## HfTaFe2 (P4/mmm)
DFT-r2SCAN results
occupation n_5d per Hf atom: 3.2
occupied Hf 5d band center relative to the Fermi level: -2.68 eV
occupation n_5d per Ta atom: 4.0
occupied Ta 5d band center relative to the Fermi level: -2.69 eV
occupation n_3d per Fe atom: 6.9
occupied Fe 3d band center relative to the Fermi level: -2.01 eV

## NdBrF2 (R-3m)
r2SCAN+rVV10 results
E_form: -3.76 eV atom⁻¹

## CsFe2Cl8 (C2/m)
DFT-HSE06 results
magnitude of the largest Fe magnetic moment within atomic spheres: 3.85 Bohr magnetons
magnitude of the largest Cl magnetic moment within atomic spheres: 0.15 Bohr magnetons

## Sc2Zr4In3N3 (C2/c)
DFT-r2SCAN results
resistivity × MFP, worst axis: 69.3 ×10⁻¹⁶ Ω m²

## Pd5Ag2Bi (I4/mmm)
DFT-r2SCAN results
Pd–Ag nearest-neighbor distance: 2.81 Å
Pd–Bi nearest-neighbor distance: 2.85 Å
nearest-neighbour Pd–Pd distance: 2.85 Å

## Hf2ZrIrN (Cmcm)
DFT-r2SCAN results
spectral extent of optical hyperbolicity: 0.00 eV
average interband ε₂ between 800 and 2500 nm: 33

## VRh6Pt5 (Cmmm)
DFT-r2SCAN results
principal EFG component Vzz at the V site: -0.52 ×10²¹ V/m²
quadrupole asymmetry parameter for vanadium: 0.65
magnitude of the V quadrupole coupling constant: 0.658 MHz
highest V NQR frequency: 0.135 MHz

## CaYIr (C2/m)
DFT-r2SCAN results
ε″ (interband, 3 eV): 12
ε″ (interband, 5 eV): 5.7